Crystal & Space group & System & Functional & Formation energy ΔE$_{f}$ with the Fermi level at the center of the bandgap [eV] \\
\hline
Cu2HgSnSeS3 & Cm, monoclinic & V_S, Wyckoff site 2a, (x, y, z) = (0.89, 0, 0.77), atomic chemical potentials minimizing the defect formation energy & r2SCAN with HSE06 band edges & 0.60 \\
C18H6F6N2O4 & P21/c & S on F's site, site 4e at 0.33 0.02 0.72, in equilibrium with the phases into which the crystal would decompose & r2SCAN+rVV10 with HSE06 band edges & 1.81 \\